First-principles data

We ran scalar-relativistic CCSD(T) on a two-atom system of uncharged Ne and Na in free space (ΔE = E_pair − ΣE_atom, lowest electronic state identified) (remark: not checked against measurements) and found that its interaction potential at an internuclear distance of 0.35 Å is 788.3 eV, its interaction potential at an internuclear distance of 0.4 Å is 554.7 eV, its interaction potential at an internuclear distance of 0.45 Å is 400.0 eV, its interaction potential at an internuclear distance of 0.5 Å is 295.9 eV, its interaction potential at an internuclear distance of 0.6 Å is 175.3 eV and its interaction potential at an internuclear distance of 0.7 Å is 116.2 eV.
When a homonuclear pair of neutral silver atoms in isolation (ΔE = E_pair − ΣE_atom, lowest electronic state identified) is calculated with scalar-relativistic PBE0 (remark: not checked against measurements), the interaction potential at an internuclear distance of 1.4 Å is 44.27 eV, the interaction potential at an internuclear distance of 1.5 Å is 28.34 eV, the interaction potential at an internuclear distance of 1.6 Å is 17.72 eV, the interaction potential at an internuclear distance of 1.8 Å is 6.125 eV, the interaction potential at an internuclear distance of 2 Å is 1.220 eV and the interaction potential at an internuclear distance of 2.2 Å is -0.750 eV.
When a two-atom system of uncharged O and Zn in free space (ΔE = E_pair − ΣE_atom, lowest electronic state identified) is calculated with scalar-relativistic MP2 (remark: not checked against measurements), the interaction potential at an internuclear distance of 1.5 Å is -1.529 eV and the interaction potential at an internuclear distance of 1.6 Å is -2.086 eV.
When a two-atom system of uncharged In and Xe in free space (ΔE = E_pair − ΣE_atom, lowest electronic state identified) is calculated with scalar-relativistic MP2 (remark: not checked against measurements), the interaction potential at an internuclear distance of 3.25 Å is 0.056 eV and the interaction potential at an internuclear distance of 3.5 Å is -0.023 eV.
When an isolated pair of neutral Se and Cd atoms (lowest electronic state found, relative to the separate atoms) is calculated with scalar-relativistic LDA (remark: not checked against measurements), the interaction potential at an internuclear distance of 1.3 Å is 43.47 eV, the interaction potential at an internuclear distance of 1.4 Å is 27.25 eV, the interaction potential at an internuclear distance of 1.5 Å is 16.74 eV, the interaction potential at an internuclear distance of 1.6 Å is 9.849 eV, the interaction potential at an internuclear distance of 1.8 Å is 2.385 eV and the interaction potential at an internuclear distance of 2 Å is -0.635 eV.
When a two-atom system of uncharged Mn and Tc in free space (ΔE = E_pair − ΣE_atom, lowest electronic state identified) is calculated with scalar-relativistic ωB97M-V (remark: not checked against measurements), the interaction potential at an internuclear distance of 0.6 Å is 975.8 eV, the interaction potential at an internuclear distance of 0.7 Å is 528.7 eV, the interaction potential at an internuclear distance of 0.8 Å is 292.5 eV, the interaction potential at an internuclear distance of 0.9 Å is 167.6 eV, the interaction potential at an internuclear distance of 1 Å is 98.04 eV and the interaction potential at an internuclear distance of 1.1 Å is 57.42 eV.
When an isolated pair of neutral Na and Tc atoms (lowest electronic state found, relative to the separate atoms) is calculated with scalar-relativistic PBE0 (remark: not checked against measurements), the interaction potential at an internuclear distance of 1.8 Å is 3.376 eV, the interaction potential at an internuclear distance of 2 Å is 1.256 eV, the interaction potential at an internuclear distance of 2.2 Å is 0.114 eV and the interaction potential at an internuclear distance of 2.4 Å is -0.498 eV.
When a two-atom system of uncharged Cr and In in free space (ΔE = E_pair − ΣE_atom, lowest electronic state identified) is calculated with scalar-relativistic r²SCAN (remark: not checked against measurements), the interaction potential at an internuclear distance of 2 Å is 1.944 eV, the interaction potential at an internuclear distance of 2.2 Å is 0.295 eV, the interaction potential at an internuclear distance of 2.4 Å is -0.478 eV and the interaction potential at an internuclear distance of 2.6 Å is -0.897 eV.